{"formula": "monoclinic arsenic telluride", "case": "Mn_As defect, Wyckoff position 4i, 6-fold coordinated by Te, average bond length 2.88 Å", "xc": "HSE06", "remark": "this charge state isn't settled", "minimum Mn–Te interatomic distance in charge state +1 [Å]": 2.70, "off-centre displacement of the Mn atom at charge +1 [Å]": 0.11, "minimum Mn–Te interatomic distance in charge state 0 [Å]": 2.70, "off-centre displacement of the Mn atom at charge 0 [Å]": 0.12, "minimum Mn–Te interatomic distance in charge state -1 [Å]": 2.83, "off-centre displacement of the Mn atom at charge -1 [Å]": 0.07}